Calculated properties

The reaction O-H* + Ru(EtCp)2 → O-Ru(EtCp)* + EtCpH (Ru(EtCp)2 = bis(ethylcyclopentadienyl)ruthenium) at a full inhibitor layer of pyridine (bound by pyridine → C5H4N* + H*; 2.0 per nm²), less one molecule per cell, on amorphous MoO3 surface bearing 4.1 OH groups per square nanometer, a model of the native oxide on Mo metal (A = 1.46 nm² per cell) was studied in HSE06-D3(BJ)//r²SCAN+rVV10 (remark: not checked against measurements; a structure isn't fully relaxed; from a constrained structure, not a true saddle; one patch of a glass that a learned potential made), where its ΔE‡ relative to the separated reactants equals 0.31 eV, its activation barrier relative to the adsorbed state equals 1.29 eV and its change in transition-state energy on inhibition, inhibited minus uninhibited, most favourable site on each surface equals 0.46 eV.
Hydridodimethylaluminium adsorbed on a full inhibitor layer of aniline (bound by aniline → C6H6N* + ½ H2; 4.5 per nm²) on clean TiN(100) (in-plane cell area 1.78 nm², pressure of the gas 10 Pa) was studied in transition-state theory on r²SCAN+rVV10 (remark: not checked against measurements; with estimated vibrations), where its log₁₀ of the equilibrium fractional surface coverage of the undissociated molecule at 250 °C, reactions excluded equals -9.5.